{"compound": "TaWC2", "space_group": "Imm2, no. 44", "system": "using the TaWN2 cell parameters", "method": "AM05", "calculated band gap [eV]": 0.00}
{"compound": "Zr2Ag5", "space_group": "I4/mmm, no. 139", "method": "PBEsol", "calculated band gap [eV]": 0.00}
{"compound": "AlMoN2", "space_group": "P-3m1", "method": "PBEsol", "calculated band gap [eV]": 0.00}
{"compound": "CrCd3", "space_group": "Pm-3m", "method": "HSE06", "remark": "not the ground state", "calculated band gap [eV]": 0.00}
{"compound": "RbAgPtF6", "space_group": "P312, no. 149", "method": "TASK", "calculated band gap [eV]": 2.46}
{"compound": "half-Heusler NiMnSb", "space_group": "F-43m", "system": "+2.25% biaxial strain in the (001) plane", "expt.": "unstrained NiMnSb (C1_b half-Heusler, F-43m): band gap = 0 eV (metallic, no gap)", "method": "r2SCAN", "calculated band gap [eV]": 0.00}
{"compound": "Mg4S2SeTe", "space_group": "P4/mmm, no. 123", "method": "HSE06", "calculated band gap [eV]": 2.17}
{"compound": "Sc2CuAl3", "space_group": "P3m1, no. 156", "method": "r2SCAN", "calculated band gap [eV]": 0.00}
{"compound": "HfZrTi6N8", "space_group": "Fmmm, no. 69", "method": "MS2", "calculated band gap [eV]": 0.00}
{"compound": "CaC2 (calcium carbide)", "space_group": "I4/mmm, no. 139", "method": "GLLB-SC", "calculated band gap [eV]": 2.88}
{"compound": "Bi7SbSe12", "space_group": "Pm", "method": "r2SCAN+rVV10", "calculated band gap [eV]": 1.20}
{"compound": "Ba9Ge4O", "space_group": "I4/m", "system": "+1% uniaxial strain along [001]", "method": "r2SCAN", "calculated band gap [eV]": 0.34}
{"compound": "Y3Sb2Bi", "space_group": "P-3m1, no. 164", "method": "HSE06", "calculated band gap [eV]": 0.00}
{"compound": "Hf4Se7Te", "space_group": "P3m1, no. 156", "system": "(0001) in-plane biaxial strain of -1.5%", "method": "HSE06+D3(BJ)", "calculated band gap [eV]": 0.00}
{"compound": "Pd3SeS5", "space_group": "R3, no. 146", "system": "(0001) in-plane biaxial strain of +1%", "method": "r2SCAN+D3(BJ)", "calculated band gap [eV]": 0.00}
{"compound": "Pb2HgS2Cl2", "space_group": "C2/m, no. 12", "method": "r2SCAN+rVV10", "calculated band gap [eV]": 2.30}